{"formula": "GeSi₂", "sg": "P2₁/m", "case": "neutral missing Si atom (site 3 of 4), 48-atom simulation cell", "xc": "DFT (LDA)", "theoretical gap between filled and empty levels [eV]": 0.000}
{"formula": "Si₂Te", "case": "neutral antisite Si on the Te sublattice in a sheet, 24-atom simulation cell", "xc": "WC", "theoretical gap between filled and empty levels [eV]": 0.027}
{"formula": "NaBiF₆ (sodium bismuth fluoride)", "sg": "R3̄", "xc": "DSH", "theoretical gap between filled and empty levels [eV]": 9.300}
{"formula": "Mg₂SnGeN₄", "sg": "Pmn2₁", "case": "Au dopant on a Mg site, site fraction 1/8", "xc": "DD-RSH-CAM", "theoretical gap between filled and empty levels [eV]": 1.887, "net spin moment of the cell [μB]": 1, "largest spin moment on one atom [μB]": 0.320}
{"formula": "GeAs2Te4", "sg": "R-3m", "case": "Ru substituting for Ge, 1 in 4", "xc": "DFT-PBEsol", "theoretical gap between filled and empty levels [eV]": 0.069}
{"formula": "In₃GaSe₂S₂", "sg": "P3m1", "case": "neutral missing In atom (site 5 of 6), 48-atom simulation cell", "xc": "DD-r2SCANH", "theoretical gap between filled and empty levels [eV]": 0.000}
{"formula": "Cu2HgSiSTe3", "sg": "Cm", "case": "Bi substituting for Hg, 1 in 4", "xc": "DFT (LDA)", "theoretical gap between filled and empty levels [eV]": 0.000}
{"formula": "BSF", "sg": "P21/m", "case": "Br substituting for S, 1 in 16", "xc": "HSE06+D3(BJ)", "theoretical gap between filled and empty levels [eV]": 0.000}
{"formula": "GaAl₂N₂P", "sg": "P1", "case": "Sn dopant on an Al site (site 3 of 4), site fraction 1/8", "xc": "DFT-HSE06", "theoretical gap between filled and empty levels [eV]": 0.000}
{"formula": "SnGe3", "sg": "C2/m", "case": "neutral Ge vacancy (site 3 of 6), 32-atom cell", "xc": "DFT-HSE06", "theoretical gap between filled and empty levels [eV]": 0.000}
{"formula": "Sr₂CoReO₆ (strontium cobalt rhenium oxide)", "sg": "P2₁/c", "case": "F dopant on an O site (site 1 of 3), site fraction 1/24", "xc": "r2SCAN+rVV10", "remark": "not the ground state; doubtful", "theoretical gap between filled and empty levels [eV]": 0.097}
{"formula": "BaLa₂FeS₅ (barium lanthanum iron sulfide)", "sg": "I4/mcm", "xc": "optB88-vdW", "theoretical gap between filled and empty levels [eV]": 0.000}
{"formula": "ZnMoO4", "sg": "P2/c", "case": "Mn substituting for Mo, 1 in 4", "xc": "WC", "theoretical gap between filled and empty levels [eV]": 0.069}
{"formula": "trirutile Ta₂VO₆", "case": "Bi dopant on a Ta site, site fraction 1/8", "xc": "DFT-HSE06", "remark": "not the ground state", "theoretical gap between filled and empty levels [eV]": 1.172, "net spin moment of the cell [μB]": 10, "largest spin moment on one atom [μB]": 2.332}
{"formula": "ScBiO₄ (scandium bismuth oxide)", "sg": "Cmmm", "case": "Y dopant on a Sc site, site fraction 1/4", "xc": "DD-r2SCANH", "theoretical gap between filled and empty levels [eV]": 2.195}
{"formula": "InCrO₂ (indium chromium oxide)", "sg": "R3̄m", "case": "Ni dopant on a Cr site, site fraction 1/7", "xc": "N12-SX", "theoretical gap between filled and empty levels [eV]": 0.000, "net spin moment of the cell [μB]": 19, "largest spin moment on one atom [μB]": 2.749}
{"formula": "MgMoN2", "sg": "P63/mmc", "case": "Cr substituting for Mo, 25% Cr", "xc": "DFT-HSE06", "remark": "doubtful: the step to a band edge, which was taken from another method's bands, may not hold here", "theoretical gap between filled and empty levels [eV]": 0.000}
{"formula": "SiGe", "sg": "R3m", "case": "neutral missing Si atom (site 1 of 8), 48-atom simulation cell", "xc": "DFT-HSE06", "theoretical gap between filled and empty levels [eV]": 0.000}
{"formula": "AuAsO₃", "sg": "C2/m", "case": "Se dopant on an O site (2-fold site), site fraction 1/24", "xc": "PBEsol+D3(BJ)", "theoretical gap between filled and empty levels [eV]": 0.000}
{"formula": "SrScCuTe₃ (strontium scandium copper telluride)", "sg": "P2₁/m", "case": "neutral missing Sr atom, 24-atom simulation cell", "xc": "DFT-PBEsol", "theoretical gap between filled and empty levels [eV]": 0.000, "theoretical widest gap near the Fermi level [eV]": 0.206}
{"formula": "Cu₂ZnSnO₄ (copper zinc tin oxide)", "sg": "C2/m", "case": "neutral antisite Zn on the Sn sublattice, 32-atom simulation cell", "xc": "OFR2", "theoretical gap between filled and empty levels [eV]": 0.000}
{"formula": "InGa₆Sb₇ (indium gallium antimonide)", "sg": "P1", "case": "neutral missing Ga atom (site 1 of 6), 28-atom simulation cell", "xc": "SOGGA", "theoretical gap between filled and empty levels [eV]": 0.000}
{"formula": "Si₄CGe₃", "sg": "Pmm2", "xc": "GFN1-xTB (tight binding)", "theoretical gap between filled and empty levels [eV]": 0.000}
{"formula": "kesterite Ag₂ZnGeSe₄", "case": "As dopant on a Se site, site fraction 1/16", "xc": "mBEEF", "theoretical gap between filled and empty levels [eV]": 0.272}